Computed values

crystal	theory	remark	Si–F distance in the transition state, breaking bond [Å]	transition-state imaginary-mode wavenumber with immobile slab atoms, sign dropped [cm⁻¹]	transition-state net Bader charge of the adsorbate [e]	E_ZPE(TS) − E_ZPE(IS) [eV]
surface reaction SiF3* → SiF2* + F* over ZrSi2(021), Si-terminated, axes c < a < b	rev-vdW-DF2	the barrier may be too low, as DFT didn't follow the whole path	2.34	90	-0.94	-0.04